Computed values

orthorhombic Cu2GeSe3 in Imm2, Au substituting for Ge, 1 in 5 by rev-vdW-DF2 (remark: doubtful: it includes the strain energy of another functional's geometry) → substitution energy 0.86 eV
NiZnAs in F-43m, no. 216, Ni-site Ag, sublattice concentration 1/8 by DFT (LDA) (remark: doubtful: it includes the strain energy of another functional's geometry) → substitution energy 1.19 eV
Rh5Sn3 in Cmmm, Ga substituting for Sn (8-fold site), 1 in 12 by MACE-MPA-0 (machine-learned potential) → substitution energy -0.36 eV
WPt8 in I4/mmm, no. 139, Pt-site Pd (next to 10 Pt and 2 W), sublattice concentration 1/24 by DFT-HSE06 → substitution energy -0.03 eV
Heusler MnCo2Si in Fm-3m, no. 225, Co-site Ir, sublattice concentration 1/16 by vdW-DF2 (remark: doubtful: it includes the strain energy of another functional's geometry) → substitution energy 0.22 eV
Cu2GeS3 in Imm2, no. 44, Ge-site Pb, sublattice concentration 1/5 by MACE-MPA-0 (machine-learned potential) → substitution energy 0.70 eV
BaLa2ZnS5 in I4/mcm, no. 140, La-site Ca, sublattice concentration 1/8 by SevenNet-l3i5 (machine-learned potential) → substitution energy 1.18 eV
Ti5Rh3 in P4/mmm, no. 123, Ti-site Ta (site 1 of 3), sublattice concentration 1/20 by MACE-MPA-0 (machine-learned potential) → substitution energy 0.94 eV
B3 BeSe, Se-site Ge, sublattice concentration 1/27 by DFT-HSE06 (remark: doubtful: it includes the strain energy of another functional's geometry) → substitution energy 5.12 eV
stannite Cu2MnSnSe4 in I-42m, Sb substituting for Sn, 1 in 4 by r2SCAN+rVV10 (remark: doubtful: it includes the strain energy of another functional's geometry) → substitution energy 1.14 eV
alpha-GeTe in R3m, Na substituting for Ge, 1 in 16 by DFT (LDA) (remark: doubtful: it includes the strain energy of another functional's geometry) → substitution energy -1.00 eV
Pt4S3Se3Te2 in P1, no. 1, Te-site Sb (site 1 of 2), sublattice concentration 1/4 by MS-B86bl (remark: doubtful: it includes the strain energy of another functional's geometry) → substitution energy 0.30 eV
La3CuSiS7 in P63, no. 173, S-site O (site 2 of 3), sublattice concentration 1/14 by DFT-HSE06 (remark: doubtful: it includes the strain energy of another functional's geometry) → substitution energy -0.88 eV
L12 TaCo3 in Pm-3m, no. 221, Co-site Hf, sublattice concentration 1/24 by DFT (LDA) (remark: doubtful: it includes the strain energy of another functional's geometry) → substitution energy 1.38 eV
MnRuNiAl in F-43m, no. 216, Ru-site Fe, sublattice concentration 1/8 by MACE-MPA-0 (machine-learned potential) → substitution energy 0.33 eV
Y4ScSe7 in Cm, no. 8, Se-site P (site 5 of 7), sublattice concentration 1/21 by DFT-PBEsol → substitution energy 0.98 eV
ordered ScAs0.25Sb0.75 in Cmmm, no. 65, As-site Bi, sublattice concentration 1/4 by DFT (LDA) (remark: doubtful: it includes the strain energy of another functional's geometry) → substitution energy 1.20 eV
Sn5Ge5Si2 in P3m1, no. 156, Ge-site P (site 1 of 5), sublattice concentration 1/15 by r2SCAN+rVV10+SOC (remark: doubtful) → substitution energy 0.30 eV
OsSi2 in Cmce, Ru substituting for Os (site 2 of 2), 1 in 8 by BEEF-vdW (remark: doubtful: it includes the strain energy of another functional's geometry) → substitution energy -0.23 eV
beta-HgS in F-43m, no. 216, Hg-site Pd, sublattice concentration 1/16 by DFT-PBEsol (remark: doubtful: it includes the strain energy of another functional's geometry) → substitution energy 1.07 eV
Cd5ZnTe6 in I222, Sb substituting for Te (next to 3 Cd and 1 Zn), 1 in 12 by PET-OMAD-S (machine-learned potential) → substitution energy 1.05 eV
YPt2Cu in P4/mmm, no. 123, Pt-site Fe, sublattice concentration 1/16 by DFT-r2SCAN → substitution energy 2.41 eV
orthorhombic FeSi2, Fe-site Zr (site 2 of 2), sublattice concentration 1/16 by MACE-MPA-0 (machine-learned potential) → substitution energy 2.26 eV
Pb2ZrTiO6 in R3m, no. 160, Pb-site In (site 2 of 2), sublattice concentration 1/8 by DFT-PBEsol → substitution energy 1.23 eV